TaN (space group P-62m), Os-on-Ta substitution, most stable of the symmetry-inequivalent sites by optB86b-vdW on r2SCAN geometries (remark: not checked against measurements; may not be converged with the cell's size) -> heat of solution of osmium (references: bulk Os and bulk Ta) 3.97 eV
ZrB2 (space group P6/mmm), interstitial Zn by PBEsol on r2SCAN geometries (remark: not checked against measurements; may not be converged with the cell's size; it pushes an atom of B off its site) -> solution energy of Zn relative to bulk Zn 7.60 eV
interstitial Ga in amorphous Ru50Zr50, starting positions at the largest voids, after relaxation, mean over sites by DFT (r2SCAN) (remark: not checked against measurements; a learned potential made the glass) -> solution energy relative to bulk Ga -0.60 eV, saddle-point solution energy of the lowest-barrier hop vs. bulk Ga 0.52 eV
interstitial Ge in amorphous TiB2, starting positions at the largest voids, after relaxation, mean over sites by DFT (r2SCAN) (remark: not checked against measurements; a learned potential made the glass; the glass settled further at some sites; an estimate, as the glass settled further at some sites) -> solution energy relative to bulk Ge 1.10 eV
NbAl3 (space group I4/mmm), La-on-Al substitution, lowest-energy inequivalent site, rich limits bounded by the elemental phases or spontaneous vacancy formation, competing compounds not considered by optB86b-vdW on r2SCAN geometries (remark: not checked against measurements) -> heat of solution of bulk lanthanum at the Nb-rich limit 2.40 eV, heat of solution of bulk lanthanum at the Al-rich limit 2.96 eV
WC (space group P-6m2), Cd-on-W substitution, chemical-potential range limited by precipitation of the pure elements or by vacancies forming spontaneously, without other compounds as competing phases by optB86b-vdW on r2SCAN geometries (remark: not checked against measurements) -> heat of solution of bulk cadmium at the W-rich limit 6.06 eV, heat of solution of bulk cadmium at the C-rich limit 5.57 eV
an extra Ni atom in borophosphosilicate glass with three B and two P to 14 Si, charge +2, Fermi level at mid-gap, mean over cells' lowest sites by r2SCAN+rVV10 on r2SCAN geometries (remark: not checked against measurements; the glass is a bond-switching model) -> solution energy relative to bulk Ni 3.05 eV, solution energy relative to an isolated Ni atom -1.80 eV
HfN (space group Fm-3m), Cr interstitial by DFT (r2SCAN) (remark: not checked against measurements) -> solution energy of Cr relative to bulk Cr 8.50 eV
TiSi (space group Pnma), La on Si's site, rich limits set by the pure elements or spontaneous vacancies, ignoring other compounds by RPBE on r2SCAN geometries (remark: not checked against measurements) -> heat of solution of bulk lanthanum at the Ti-rich limit 3.46 eV, heat of solution of bulk lanthanum at the Si-rich limit 4.94 eV
Nb4N3 (space group I4/mmm), Si-on-Nb substitution, lowest-energy inequivalent site, rich limits bounded by the elemental phases or spontaneous vacancy formation, competing compounds not considered by DFT (r2SCAN) (remark: not checked against measurements) -> heat of solution of bulk silicon at the Nb-rich limit 3.03 eV, heat of solution of bulk silicon at the N-rich limit 1.40 eV
amorphous SiBCN with 8% H (modelled as Si28B24N54C8H10), one NO molecule, at one cell's lowest site, centred 2.7 Å from the nearest atom of the undisturbed glass, closest contact O to H 2.48 Å by rev-vdW-DF2 on r2SCAN+rVV10 geometries (remark: not checked against measurements; the glass is a bond-switching model; the search can miss sites where the gas takes an electron or reacts; for the intact gas, which may also react with the glass) -> solution energy (relative to the free gas, negative if bound) -0.44 eV
W (space group Pm-3n), substitutional Ag atom, most stable of the symmetry-inequivalent sites by DFT (r2SCAN) (remark: not checked against measurements) -> solution energy of Ag relative to bulk Ag 2.31 eV
PtAl2 (space group Fm-3m), Cr-on-Pt substitution by RPBE on r2SCAN geometries (remark: not checked against measurements) -> heat of solution of chromium (references: bulk Cr and bulk Pt) 3.96 eV
RhSi (space group Pnma), vanadium-on-Rh substitution, chemical-potential range limited by precipitation of the pure elements or by vacancies forming spontaneously, without other compounds as competing phases by optB86b-vdW on r2SCAN geometries (remark: not checked against measurements) -> heat of solution of bulk vanadium at the Rh-rich limit 1.48 eV, heat of solution of bulk vanadium at the Si-rich limit -0.09 eV
ZrC (space group Fm-3m), Sb-on-C substitution, chemical-potential range limited by precipitation of the pure elements or by vacancies forming spontaneously, without other compounds as competing phases by optB86b-vdW on r2SCAN geometries (remark: not checked against measurements) -> heat of solution of bulk antimony at the Zr-rich limit 3.91 eV, heat of solution of bulk antimony at the C-rich limit 5.10 eV
IrSi (space group Pnma), interstitial V by DFT (r2SCAN) (remark: not checked against measurements) -> solution energy of V relative to bulk V 1.54 eV